Simulation summary

| compound | method | remark | result |
|---|---|---|---|
| the gas-phase dissociative ionization e⁻ + TaCl(NMe2) → TaCl⁺ + NMe2 + 2 e⁻ | ωB97M-V//ωB97X-D3(BJ) | not checked against measurements; a ground state's spin is unsure; spin-contaminated | thermochemical threshold energy at 0 K 11.79 eV |
| TiSi(210) surface step from Si₃H₈* + I* to SiH₃SiH₂SiH₂* + HI* (reaction on the Si-terminated slab, bulk cell b < c < a) | harmonic transition-state theory on RPBE//rev-vdW-DF2 | an adsorbate has partly split | log10 of the forward rate constant in s⁻¹ (200 °C, per site at unit coverages) 0.9; log10 of the forward rate constant in s⁻¹ (300 °C, per site at unit coverages) 3.0; log10 of the forward rate constant in s⁻¹ (400 °C, per site at unit coverages) 4.5; log10 of the backward rate constant in s⁻¹ (300 °C, per site at unit coverages) 8.9 |